Simulation summary

formula & symmetry & theory & mean distance from K to its 6 nearest neighbours [Å] & mean distance from Cs to its 6 nearest neighbours [Å] \\
\hline
Cs₂K₂GaI₅ & C2 & GGA-PBEsol & 3.585 & 3.718 \\